Simulation summary

D022-TiGa3 in I4/mmm (r2SCAN structure) was studied in r2SCAN + Boltzmann transport with a constant mean free path (remark: not checked against measurements), where its transverse orbital magnetoresistance Δρ/ρ at Bλ = 100 T nm (averaged over three axes) equals 0.53 %, its transverse orbital magnetoresistance Δρ/ρ at Bλ = 1000 T nm (averaged over three axes) equals 22 %, its longitudinal orbital magnetoresistance Δρ/ρ at Bℓ = 100 T nm, averaged over three axes equals 0.23 % and its longitudinal orbital magnetoresistance Δρ/ρ at Bℓ = 1000 T nm, averaged over three axes equals 9.0 %.
the gas-phase dissociative ionization e⁻ + InMe2(OH2) → InMe2⁺ + H2O + 2 e⁻ was studied in CCSD(T)//ωB97X-D3(BJ) (remark: not checked against measurements), where its thermodynamic threshold energy at 0 K equals 6.14 eV.
BNB* → BN* + B* on Mo(110) was studied in harmonic transition-state theory on optB88-vdW//rev-vdW-DF2 (remark: the same calculation in rev-vdW-DF2 missed its lab check on barriers), where its log10(kf/s⁻¹) at 200 °C equals 0.4, its log10(kf/s⁻¹) at 300 °C equals 2.6, its log10(kf/s⁻¹) at 400 °C equals 4.1 and its log10 kb (s⁻¹ per site, unit coverages) at 300 °C equals 3.5.
Within HSE06-D3//r2SCAN+rVV10, WCl6 on amorphous HfO2 with 6.7 OH/nm² (molecular adsorption, coverage 0.84 nm⁻²) (remark: not checked against measurements; one small patch, and a learned potential made the glass; at best metastable, as a reacted form is lower in r2SCAN+rVV10; a bond of the surface opens) is found to have an adsorbate binding energy Eb (more negative = stronger binding) of -1.77 eV.
Y on Ti's site in cubic SrTiO3 in Pm-3m was studied in r2SCAN with HSE06 band edges (remark: a further charge may be stable; this method missed its lab check), where its maximum stable charge state, q_max equals 0.00 e and its lower end of the stable charge-state range equals -1 e.
(cyclopentadienyl)tris(dimethylamido)hafnium adsorbed on a full inhibitor layer of HCOOH (bound by HCOOH → CHO2* + ½ H2; 7.4 per nm²) on W (110), bare (1.48 nm² periodic slab model) was studied in transition-state theory on r2SCAN+rVV10 (remark: not checked against measurements; with estimated vibrations), where its 150 °C rate constant for desorption as the intact molecule, as log10(k/s⁻¹) equals 11.9.
Within r2SCAN+rVV10, a short-circuited Pt(001)/PbTiO3(001)/Pt(001) capacitor with a tetragonal P4mm film (17 cation planes thick, ending in PbO, fcc Pt strained to fit the film, abrupt single-domain model, with Sr in place of all the outermost cations at its top interface) (remark: not checked against measurements; carriers spilled into the film in r2SCAN+rVV10, so barriers and fields reflect a pinned band edge, not the interface; such voltages were far off in lab checks, mostly with the wrong sign) is found to have a built-in potential Vbi (n-type Schottky barrier at the top electrode minus that at the bottom, at D = 0) of -0.48 V.
Within r2SCAN-D4//ωB97X-D3(BJ), the gas-phase dissociative ionization e⁻ + AsH2(iPr) → AsH(iPr)⁺ (rearranged) + H + 2 e⁻ (remark: not checked against measurements) is found to have a thermodynamic threshold energy at 0 K of 10.82 eV.
A Ga atom (bonded to 4 O at 1.83 to 1.90 Å) in non-crystalline InGaZnO4 (quenched sample no. 4, free of defects) was studied in r2SCAN with semicore states (remark: such values missed their lab check; a learned potential made the glass; the sign means little, as η is near 1), where its quadrupole interaction constant C_Q of the ⁷¹Ga nucleus equals -16.3 MHz.
Within r²SCAN, a Ga atom (bonded to 4 O; 3.60 Å from the defect) at an O vacancy (charge 0; the missing O was bonded to 3 Ga; nearest metals Ga at 1.4 Å, Ga at 1.6 Å, Ga at 2.1 Å, Ga at 2.8 Å and Ga at 3.4 Å) in amorphous In-Ga-Zn oxide (In:Ga:Zn = 1:4:1) (remark: such values missed their lab check; a learned potential made the glass) is found to have a quadrupole interaction constant C_Q of the ⁷¹Ga nucleus of -17.0 MHz and an EFG tensor asymmetry of 0.63.
The point defect v_Si in tantalum disilicide in P6222, no. 180 was studied in RPBE (remark: the same calculation in r2SCAN missed its lab check on diffusion in compounds), where its migration barrier perpendicular to the c axis equals 0.47 eV, its sum of defect formation energy and basal-plane migration barrier, stoichiometric crystal at 300 °C equals 2.24 eV, its migration barrier along c equals 0.81 eV and its defect formation energy plus migration barrier along the c axis, stoichiometric crystal at 300 °C equals 2.58 eV.
thermal ALD of PtSi on Si-terminated PtSi(011) (axes b < a < c) from Pt(CH2CHCH2)2, then SiH4, then H2 (doses: 10 Pa for 2 s then 100 Pa for 10 s then 100 Pa for 10 s, with 5 s purges) was studied in a mean-field microkinetic model on rev-vdW-DF2 (worse than guessing on published processes) (remark: this model missed its lab check; growth from the precursor alone may be false; the model has no sink for the precursor's carbon, so any that stays limits growth; no sign that the precursor is stable; saturation is unsure, as dense layers rebuild the surface; rests on which adsorbates are assumed to crowd each other; the precursor may go on decomposing, so the real window may end far lower; the film may be impure; the window has gaps; a dose's limit may be the assumed depth at some temperatures), where its T_max of the ALD window (temperature scan from 50 to 400 °C) equals 400 °C.
Within r2SCAN+rVV10//rev-vdW-DF2, the reaction MoCl4* + SiCl3* → MoCl3* + SiCl4* on Si-terminated Mo3Si(110) (remark: this method puts whole depositions too far uphill) is found to have a ΔE of reaction with adsorbates at infinite separation of 0.57 eV.
a C5H5 overlayer on Al-terminated Al3Ta(110) (periodic surface cell of 1.86 square nanometres) was studied in rev-vdW-DF2, where its φ (coverage 2.2 nm⁻²) equals 4.21 eV, its average Bader charge per adsorbate at a coverage of 2.2 nm⁻² equals -0.77 e, its φ (coverage 2.7 nm⁻²) equals 4.22 eV, its average Bader charge per adsorbate at a coverage of 2.7 nm⁻² equals -0.75 e, its φ (coverage 3.2 nm⁻²) equals 4.25 eV and its average Bader charge per adsorbate at a coverage of 3.2 nm⁻² equals -0.75 e.
the gas-phase dissociation TiF2(NMe2) → TiF2 + NMe2 was studied in ωB97M-V//ωB97X-D3(BJ) (remark: not checked against measurements), where its BDE at 0 K equals 3.59 eV.
Within r²SCAN, A15 Zr3Hg (crystal structure from r2SCAN) is found to have an average Fermi velocity of 4.18 ×10⁵ m/s.
An O atom (bonded to 2 Ga and 1 Zn; 3.31 Å from the defect) at interstitial H (charge -1; as a hydroxyl; nearest metals In at 2.5 Å, Zn at 2.5 Å, In at 2.9 Å, Zn at 3.0 Å and In at 3.2 Å) in a-In–Ga–Zn–O with cation ratio In:Ga:Zn = 2:2:1 was studied in r²SCAN (remark: not checked against measurements; a learned potential made the glass; metals trap two of the electrons, and in HSE06 such forms are almost never as stable as charge +1; includes a lasting rearrangement of the glass; without the cell's charged background, about 0.2 eV higher per unit of positive charge; with the core hole its sign may differ), where its initial-state O 1s core-level binding energy shift relative to the O average in the defect-free film equals -0.05 eV and its initial-state chemical shift of the O 1s XPS binding energy from the same atom's defect-free value equals -0.17 eV.
Within LAK on r2SCAN geometries, an In atom (with a share of the trapped electrons; neighbours O at 2.19, 2.28, 2.34 and 2.63 Å; nearest metal In at 3.36 Å; 1.83 Å from the defect) at an O vacancy (charge 0; the missing O was bonded to 2 In and 2 Zn; nearest metals In at 1.8 Å, In at 2.2 Å, Zn at 2.4 Å, Zn at 3.0 Å and Zn at 3.4 Å) in amorphous In-Ga-Zn oxide (In:Ga:Zn = 1:1:4) (remark: such values missed their lab check, which had only other elements; a learned potential made the glass; it may ionize in a larger cell) is found to have an indium-115 quadrupolar coupling C_Q of 301 MHz and an EFG tensor asymmetry of 0.56.
the transition state in the aqueous cleavage of the Ge-Si bond of Ge(OSiH3)(SiH3)2-SiH3 (a cluster model of SiGe under its native oxide) by water (3 further explicit waters, in pure water, direct path with no adduct; at this point: Ge-O forms, Ge-Si breaks and H transfer) was studied in ωB97M-V/SMD//B3LYP-D4, where its WBI of the Ge–Si bond to the leaving group equals 0.08, its intrinsic atomic orbital (IAO) charge on the Ge center equals 0.78 e, its IAO charge on the leaving Si equals -0.18 e and its Wiberg bond order of the Ge–O bond being formed equals 0.56.
The point defect P_i in alpha-beryllium oxide was studied in r²SCAN (remark: the spin is unsure; a lower state may be missing; the guest may have taken a host atom's site), where its number of unpaired electrons (q = +3) equals 0.0 and its number of unpaired electrons (q = -3) equals 0.0.
Within ωB97M-V//ωB97X-D3(BJ), electron-impact ion-pair formation from gas-phase MoSCl4 giving MoSCl3⁺ and Cl⁻ (remark: not checked against measurements) is found to have a thermodynamic threshold energy at 0 K of 6.76 eV.
The Al_Si–As_Si complex in low quartz (silica) (charge -1, spin 1/2, about C1 symmetry, nucleus: O with 1 Si at 1.61 Å and 1 As at 1.84 Å, 1.84 Å from the atom with the most spin) was studied in r2SCAN on HSE06 geometries (remark: this charge is never the stable one; in a test radical the isotropic part was over 25% off the all-electron value), where its ¹⁷O isotropic hyperfine coupling constant equals -144 MHz and its ¹⁷O anisotropic hfi parameter (A∥ − a)/2 equals -37.4 MHz.
Within r2SCAN+rVV10//rev-vdW-DF2, the elementary step Al(C2H5)Cl* + * → AlCl* + C2H5* on Al-terminated RuAl(100) (remark: this method puts whole depositions too far uphill) is found to have a ΔE of reaction with adsorbates at infinite separation of 0.65 eV.
Within HSE06 on r2SCAN+rVV10 geometries, La substituting for Hf paired with an O vacancy at the 180° domain wall on (100) in polar orthorhombic (Pca2₁) HfO2 (with the tetragonal pattern reversed and the polar layers in register, charge +1, defect at (0, 0, 0) and (0.25, -0.25, 0.25) of the non-polar parent's cell, 3-fold O site, one defect per 51 Å² of wall, wall moving with oxygen crossing the cation plane) (remark: not checked against measurements) is found to have an energy barrier for moving the defect-free domain wall over the same wall area of 0.097 eV.